[RPBE on r2SCAN geometries] Ni3Si (space group Pm-3m), dissolved Nb, rich limits set by the pure elements or spontaneous vacancies, ignoring other compounds (remark: the same calculation in r2SCAN missed its lab check; this route is in doubt): activation energy for Ni-vacancy-mediated diffusion at equilibrium under Ni-rich conditions, referenced to the most stable site = 3.77 eV, equilibrium activation energy Q for diffusion via Ni vacancies in the Si-rich limit, measured from its lowest-energy site = 1.40 eV